Simulation summary

At the DFT (r2SCAN) level, tetragonal Sn₂CdBeP₄ (space group I4̄) shows a ρ of 4.445 g/cm3, a nearest-neighbor distance averaged over all atoms of 2.335 Å, a lattice parameter along the a axis of 5.638 Å, a cell length c of 11.35 Å and an average nearest-neighbor distance at the 4-coordinate Sn site of 2.526 Å.

According to DFT (r2SCAN), tetragonal Zn₂AgMg (space group P4/mmm) has a ρ of 6.749 g/cm3, a nearest-neighbor distance averaged over all atoms of 2.789 Å, a lattice parameter along the a axis of 3.944 Å, a cell length c of 4.158 Å and an average nearest-neighbor distance at the 12-coordinate Ag site of 2.840 Å.

At the DFT (r2SCAN) level, B1 aluminum nitride (biaxial ε∥ = +1.2%, (001) plane) shows a ρ of 4.086 g/cm3, a nearest-neighbor distance averaged over all atoms of 1.999 Å, a min. Al–1NN distance of 1.999 Å, a first-shell Al bond distance (max.) of 2.041 Å and a relative change in the (001) interplanar spacing of -0.874 %. Measurements on unstrained AlN (cph, P63mc) find a density of 3.27 g/cm³ (from lattice parameter).

At the DFT-PBEsol level, monoclinic In₅Au₂Sr (space group C2/m) shows a ρ of 9.020 g/cm3, a nearest-neighbor distance averaged over all atoms of 2.815 Å, a lattice parameter along the a axis of 11.55 Å, a b-axis lattice constant of 8.227 Å, a cell length c of 4.410 Å and a lattice parameter β (conventional cell) of 111.9 deg.

At the DFT-PBEsol level, triclinic InSb₂Te (space group P1̄) shows a ρ of 6.896 g/cm3, a nearest-neighbor distance averaged over all atoms of 2.940 Å, a lattice parameter along the a axis of 4.323 Å, a cell length c of 8.855 Å and an average nearest-neighbor distance at the 3-coordinate Te site of 2.969 Å.

At the DFT (r2SCAN) level, YNi2GeAs (space group I4mm) shows a ρ of 7.419 g/cm3, a nearest-neighbor distance averaged over all atoms of 2.486 Å, a lattice parameter along the a axis of 4.015 Å, a cell length c of 9.825 Å and an average nearest-neighbor distance at the 5-coordinate As site of 2.380 Å.

At the DFT (r2SCAN) level, tetragonal AlZn₂KS₄ (space group I4̄2m) shows a ρ of 3.055 g/cm3, a nearest-neighbor distance averaged over all atoms of 2.370 Å, a lattice parameter along the a axis of 6.166 Å, a cell length c of 9.297 Å and an average nearest-neighbor distance at the 4-coordinate K site of 2.919 Å.

At the DFT-PBEsol level, Li2SrOsO6 (space group Fm-3m) shows a ρ of 4.273 g/cm3, a nearest-neighbor distance averaged over all atoms of 2.133 Å, a lattice parameter along the a axis of 8.447 Å and an average nearest-neighbor distance at the 12-coordinate Li site of 2.998 Å.

At the DFT (r2SCAN) level, Na3LaAc2Te6 (space group C2/m) shows a ρ of 5.421 g/cm3, a nearest-neighbor distance averaged over all atoms of 3.280 Å, a lattice parameter along the a axis of 8.197 Å, a b-axis lattice constant of 14.20 Å, a cell length c of 7.996 Å and a lattice parameter β (conventional cell) of 110.0 deg.

At the DFT-PBEsol level, rhombohedral Th₃As₄ (space group R3̄m) shows a ρ of 9.039 g/cm3, a nearest-neighbor distance averaged over all atoms of 2.920 Å, a lattice parameter along the a axis of 4.832 Å, a cell length c of 27.14 Å and an average distance from the As site to its first coordination shell of 2.927 Å.

At the DFT (r2SCAN) level, In6AlN7 (space group R3m) shows a ρ of 6.500 g/cm3, a nearest-neighbor distance averaged over all atoms of 2.099 Å, a lattice parameter along the a axis of 3.469 Å, a cell length c of 59.85 Å and an average nearest-neighbor distance at the 4-coordinate N site of 2.130 Å.

According to DFT (r2SCAN), trigonal Zn₅MgTe₆ (space group P3̄1m) has a ρ of 6.388 g/cm3, a nearest-neighbor distance averaged over all atoms of 2.878 Å, a lattice parameter along the a axis of 7.102 Å, a cell length c of 6.646 Å, an average distance between Mg and its 6 nearest neighbours of 2.935 Å and an average distance between Zn and its 6 nearest neighbours of 2.884 Å.

According to DFT-PBEsol, Co3IrPt8 (space group C2/m) has a ρ of 19.07 g/cm3, a nearest-neighbor distance averaged over all atoms of 2.661 Å, a lattice parameter along the a axis of 8.956 Å, a b-axis lattice constant of 8.185 Å, a cell length c of 4.660 Å and a lattice parameter β (conventional cell) of 100.3 deg.

At the hybrid DFT (HSE06) level, chalcopyrite zinc germanium phosphide shows a ρ of 4.125 g/cm3, a nearest-neighbor distance averaged over all atoms of 2.344 Å, a lattice parameter along the a axis of 5.474 Å, a cell length c of 10.74 Å and an average nearest-neighbor distance at the 4-coordinate P site of 2.356 Å. Measurements on it find a density of 4.17 g/cm³ (chalcopyrite) and a = 5.465, c = 10.771 Å (chalcopyrite, 298 K).

According to DFT (r2SCAN), orthorhombic In₃NbHf₂Ti₆ (space group Cmmm) has a ρ of 7.843 g/cm3, a nearest-neighbor distance averaged over all atoms of 2.847 Å, a lattice parameter along the a axis of 4.790 Å, a b-axis lattice constant of 14.46 Å, a cell length c of 6.610 Å and an average distance between Nb and its 8 nearest neighbours of 2.819 Å.

According to DFT (r2SCAN), tetragonal ScRbO₂ (space group I4̄2d) (under 3 GPa) has a ρ of 3.763 g/cm3, a nearest-neighbor distance averaged over all atoms of 2.182 Å and a d_min(Sc–any atom) of 1.967 Å.

At the hybrid DFT (HSE06) level, Cs2Ag2HfS4 (space group C222) shows a ρ of 4.825 g/cm3, a nearest-neighbor distance averaged over all atoms of 2.721 Å, a lattice parameter along the a axis of 6.213 Å, a b-axis lattice constant of 14.11 Å, a cell length c of 6.188 Å and an average distance between S and its 3 nearest neighbours of 2.545 Å.

According to DFT (r2SCAN), rhombohedral AuSr₂O₂Br (space group R3̄m) has a ρ of 5.749 g/cm3, a nearest-neighbor distance averaged over all atoms of 2.359 Å, a lattice parameter along the a axis of 4.081 Å, a cell length c of 29.09 Å and an average nearest-neighbor distance at the 12-coordinate Br site of 3.483 Å.

According to DFT-PBEsol, tetragonal GaCo₂Y₃ (space group P4/mmm) has a ρ of 6.488 g/cm3, a nearest-neighbor distance averaged over all atoms of 2.891 Å, a lattice parameter along the a axis of 3.353 Å, a cell length c of 10.34 Å and an average distance from the Y site to its first coordination shell of 3.091 Å.

At the DFT-PBEsol level, rhombohedral Ti₄S₇Te (space group R3m) shows a ρ of 3.863 g/cm3, a nearest-neighbor distance averaged over all atoms of 2.413 Å, a lattice parameter along the a axis of 6.987 Å, a cell length c of 16.58 Å and an average distance from the Ti site to its first coordination shell of 2.405 Å.

According to DFT-PBEsol, SnO2 (space group P21) has a ρ of 3.790 g/cm3, a nearest-neighbor distance averaged over all atoms of 1.938 Å, a lattice parameter along the a axis of 5.419 Å, a cell length c of 5.735 Å, a lattice parameter β (conventional cell) of 118.1 deg and an average nearest-neighbor distance at the 4-coordinate Sn site of 1.946 Å. When SnO2 (phase not stated) is measured, the density is 6950 kg/m³ (tetragonal).

At the DFT (r2SCAN) level, monoclinic Sn₂Se₃S (space group C2) shows a ρ of 4.425 g/cm3, a nearest-neighbor distance averaged over all atoms of 2.483 Å, a lattice parameter along the a axis of 11.88 Å, a b-axis lattice constant of 6.107 Å, a cell length c of 6.019 Å and a lattice parameter β (conventional cell) of 119.5 deg.

According to DFT (r2SCAN), orthorhombic Al₃NiAg₂Ti₂Hf (space group Amm2) has a ρ of 7.152 g/cm3, a nearest-neighbor distance averaged over all atoms of 2.586 Å, a lattice parameter along the a axis of 3.206 Å, a b-axis lattice constant of 12.62 Å, a cell length c of 7.223 Å and an average nearest-neighbor distance at the 9-coordinate Ag site of 2.776 Å.

According to DFT-PBEsol, orthorhombic Au₄Sr₄As₃P (space group Imm2) has a ρ of 7.752 g/cm3, a nearest-neighbor distance averaged over all atoms of 2.668 Å, a lattice parameter along the a axis of 6.050 Å, a b-axis lattice constant of 12.69 Å, a cell length c of 7.783 Å and an average distance between P and its 2 nearest neighbours of 2.384 Å.

At the DFT (r2SCAN) level, trigonal GaAlAsBi (space group P3m1) shows a ρ of 5.794 g/cm3, a nearest-neighbor distance averaged over all atoms of 2.558 Å, a lattice parameter along the a axis of 4.240 Å, a cell length c of 14.01 Å and an average nearest-neighbor distance at the 4-coordinate Bi site of 2.683 Å.

At the DFT (r2SCAN) level, orthorhombic ZrSrSi₂O₇ (space group Cmcm) shows a ρ of 4.008 g/cm3, a nearest-neighbor distance averaged over all atoms of 1.733 Å, a lattice parameter along the a axis of 5.503 Å, a b-axis lattice constant of 14.47 Å, a cell length c of 7.221 Å and an average distance from the Zr site to its first coordination shell of 1.834 Å.

According to DFT (r2SCAN), monoclinic Sn₂SiGe₅ (space group Cm) has a ρ of 5.176 g/cm3, a nearest-neighbor distance averaged over all atoms of 2.483 Å, a lattice parameter along the a axis of 13.73 Å, a b-axis lattice constant of 4.141 Å, a cell length c of 7.203 Å and a lattice parameter β (conventional cell) of 99.89 deg.

According to r²SCAN+rVV10, cubic boron nitride (space group F4̄3m) has a ρ of 3.513 g/cm3, a nearest-neighbor distance averaged over all atoms of 1.562 Å, a lattice parameter along the a axis of 3.607 Å and a d_min(B–any atom) of 1.562 Å. When it is measured, the density is 3.48 g/cm³ (cubic, theoretical full density) and a = 3.615 Å (cubic (fcc)).

At the hybrid DFT (HSE06) level, hexagonal PdKCsSi₂ (space group P6̄m2) shows a ρ of 2.662 g/cm3, a nearest-neighbor distance averaged over all atoms of 2.718 Å, a lattice parameter along the a axis of 5.997 Å, a cell length c of 6.702 Å and an average distance from the Si site to its first coordination shell of 2.105 Å.

According to DFT (r2SCAN), hexagonal LiKTe (space group P6̄m2) has a ρ of 3.008 g/cm3, a nearest-neighbor distance averaged over all atoms of 3.042 Å, a lattice parameter along the a axis of 4.706 Å, a cell length c of 4.998 Å and an average nearest-neighbor distance at the 3-coordinate Te site of 2.717 Å.

At the DFT (r2SCAN) level, tetragonal Cu₂Mg₂Ba (space group I4/mmm) shows a ρ of 4.406 g/cm3, a nearest-neighbor distance averaged over all atoms of 2.847 Å, a lattice parameter along the a axis of 4.402 Å, a cell length c of 12.18 Å and an average nearest-neighbor distance at the 5-coordinate Cu site of 2.765 Å.

According to DFT (r2SCAN), CsKRb2Mg4As4 (space group I4mm) has a ρ of 3.534 g/cm3, a nearest-neighbor distance averaged over all atoms of 2.995 Å, a lattice parameter along the a axis of 6.506 Å, a cell length c of 16.42 Å and an average nearest-neighbor distance at the 4-coordinate As site of 2.722 Å.